First-principles data

r2SCAN+rVV10 run on monoclinic arsenic triselenide, iridium incorporated on the arsenic sublattice (IrAs), 4e site, 3-fold Se coordination, ⟨d⟩ = 2.43 Å finished: shortest Ir–As bond length, q = -3 = 2.38 Å, displacement of Ir from the lattice site in charge state -3 = 1.31 Å
HSE06 run on Ga7AlAs8 (F-43m), Ir on Al's site, an ordered alloy finished: shortest Ir–As bond length, q = +2 = 2.36 Å, displacement of Ir from the lattice site in charge state +2 = 0.05 Å, shortest Ir–As bond length, q = +1 = 2.37 Å, displacement of Ir from the lattice site in charge state +1 = 0.03 Å, shortest Ir–As bond length, q = 0 = 2.37 Å, displacement of Ir from the lattice site in charge state 0 = 0.18 Å